Computed values

- SrCdSnH$_{2}$ (P3m1), (11$\bar{2}$0) slab, 7.1 Å film: r2SCAN meta-GGA ionization energy 4.44 eV
- ordered Mg$_{0.5}$Zn$_{0.5}$Te (P3m1), (11$\bar{2}$0) slab, 6.7 Å film: r²SCAN+rVV10 ionization energy 5.89 eV
- In2AlP2Sb (Imm2), (100) surface, 10.5 Å film: DFT (PBE) ionization energy 4.89 eV
- Cu$_{3}$In$_{2}$AlO$_{6}$ (C2/m), (100) slab, 21.4 Å film: DFT (PBE) ionization energy 5.66 eV
- InNbO$_{4}$ (P2/c), (001) slab, 7.8 Å film: PBE0@PBE ionization energy 8.20 eV
- Zn$_{2}$PBr (P3m1), atomically thin sheet, 2 layers: PBE+D3(BJ) (remark: doubtful) ionization energy 3.98 eV
- PbO (P4/nmm), atomically thin sheet, 3 layers: HSE06@PBE ionization energy 4.89 eV
- BiSbSeTe$_{2}$, atomically thin sheet: rVV10 (remark: doubtful) ionization energy 5.68 eV